DFT results

Calculations on a neutral Rh-on-Pd antisite in RhPd3 [Pm-3m] (32-atom cell, Rh-rich) with LDA (remark: doubtful: it includes the strain energy of another functional's geometry) yield an E_form of 0.27 eV.

With r2SCAN+rVV10, we obtain for the Pd₂Al(001) surface [Pnma] (d_slab = 3.9 Å) (remark: doubtful) a D(E) averaged from about 0.2 eV below to about 0.2 eV above E_F of 0.437 states/eV per atom.

With r2SCAN, we obtain for a neutral In-on-Ga antisite defect (site 2 of 2) in InGa₄AlSb₆ [P2] (supercell of 24 atoms) an average outward relaxation of the first-neighbor shell around the defect of 0.119 Å and a largest displacement magnitude among host-lattice atoms of 0.136 Å.

With PBEsol, we obtain for the TiAuAl(11-20) surface [P6₃/mmc] (d_slab = 8.8 Å) a surface energy of 1.73 J/m2.

With PBEsol, we obtain for Sr₂Mn₂SnO₈ [C2/m] a G_VRH of 47.82 GPa, a modulus of elasticity (Hill average) of 127.4 GPa, a largest single-site spin moment (m_max) of 2.501 μB, a Poisson's ratio (Hill) of 0.332, a longitudinal wave velocity of the polycrystalline aggregate of 6.069 km/s and a polycrystalline shear wave velocity of 3.044 km/s.

With MS2, we obtain for a Ru atom occupying a Ta lattice site (6-fold site) in Ta₄AlC₃ MAX phase (with 12.5% ruthenium) a D(E) averaged from about 0.4 eV below to about 0.4 eV above E_F of 0.358 states/eV per atom.

With HSE12, we obtain for the Ta₂Se₃(010) surface [P2₁/m] (d_slab = 5.0 Å) an electron affinity of 3.85 eV.

With PBEsol, we obtain for P substituting for S (site 1 of 2) in Sc4SeS3 [Cmmm] (1 in 12) a D(E) averaged from about 0.4 eV below to about 0.4 eV above E_F of 0.472 states/eV per atom.

With HSE12s, we obtain for the TiVRuSn(110) surface [F-43m] (d_slab = 8.9 Å) a net magnetization of 0.75 μ_B/atom.

With r2SCAN+rVV10, we obtain for ScNi₂Si [P6₃/mmc] a D(E) averaged from about 0.4 eV below to about 0.4 eV above E_F of 0.478 states/eV per atom.

With PET-OMAD-S (machine-learned potential), we obtain for the Ir₂S₃(010) surface [Pbcn] (d_slab = 12.0 Å) a surface energy of 1.45 J/m2.

With r2SCAN, we obtain for a neutral Ta-on-Al antisite (site 1 of 2) in TaIr5Al4 [P4/mmm] (40-atom cell, from the pure elements) (remark: doubtful) an E_form of 1.40 eV.

With r2SCAN+SOC, we obtain for the (100) surface of TaNb6Mo2 [C2/m] (14.6 Å film) (remark: doubtful: it includes the strain energy of another functional's geometry) a surface energy of 2.94 J/m2.

With PET-OMAD-S (machine-learned potential), we obtain for Au₂CuSn₃ [Cmcm] a cell volume per atom of 21.2 Å³/atom.

With r2SCAN, we obtain for the L21 NbCo₂Al(110) surface (d_slab = 4.2 Å) (remark: doubtful) a workfunction of 4.36 eV.

With r2SCAN, we obtain for a neutral vacancy on the Hg sublattice (site 2 of 2) in ordered Cd₀.₂₅Hg₀.₇₅Te [P-4m2] (32-atom cell, chemical potentials of the pure elements) an E_form of 1.63 eV.

Calculations on the (11-20) surface of LaAuSi [P-6m2] (8.6 Å film) with r2SCAN yield a surface energy of 1.28 J/m2.

Calculations on the ZrCo₂Ni₄(101) surface [I4/mmm] (d_slab = 3.7 Å) with BEEF-vdW (remark: doubtful: it includes the strain energy of another functional's geometry) yield a surface energy of 2.20 J/m2.

Calculations on Ga substituting for Al (site 2 of 3) in La2Ir3CuAl4 [C222] (1 in 12) with optB88-vdW yield a D(E) averaged from about 0.4 eV below to about 0.4 eV above E_F of 0.624 states/eV per atom.

Calculations on the (010) surface of HfPdSi2 [Pmc21] (7.0 Å film) with EV93 yield a workfunction of 3.06 eV.

Calculations on hexagonal close-packed Pd with r2SCAN yield a D(E) averaged from about 0.4 eV below to about 0.4 eV above E_F of 1.859 states/eV per atom.

With r2SCAN, we obtain for a Cd atom occupying a Sb lattice site in Hf₄AlC₂Sb [P-6m2] (1/4 substitution) an energy of substitution of 0.01 eV.

With PBEsol, we obtain for Cs substituting for K (site 2 of 2) in K2NaSbCl6 [R3] (1 in 8) an energy of substitution of -0.19 eV.

Calculations on a neutral vacancy on the Ba sublattice in BaPdP [P-6m2] (24-atom cell, chemical potentials of the pure elements) with HSE06 (remark: doubtful: it includes the strain energy of another functional's geometry) yield an E_form of 4.50 eV.